DFT results

DFT-r2SCAN predicts that an O atom (bonded to 2 Ga and 1 Zn; 3.09 Å from the defect) at an O vacancy holding one H (charge +1; as H on metal; the missing O was bonded to 1 In and 2 Ga; nearest metals Ga at 1.7 Å, In at 2.2 Å, Ga at 2.5 Å, Zn at 3.0 Å and Ga at 3.5 Å) in amorphous InGaZnO4 of low density (5.53 g/cm³) (remark: such values missed their lab check; a learned potential made the glass) has a nuclear quadrupole coupling constant C_Q of ¹⁷O of 5.19 MHz and an asymmetry parameter of the nuclear quadrupole interaction of 0.76.